BaZnV2O7 (P21/c) was studied in r²SCAN, where its highest infrared-active longitudinal optical mode frequency equals 990 cm^-1.

Within r²SCAN, CuBSeS (I212121) is found to have a highest infrared-active longitudinal optical mode frequency of 654 cm^-1.